* Ta₅Ti₅Ge₆ (Amm2, No. 38): r2SCAN absorption of a small sphere in water (400 to 700 nm) 12 μm²/μm³, absorption of a small sphere in water (700 to 1350 nm) 5.0 μm²/μm³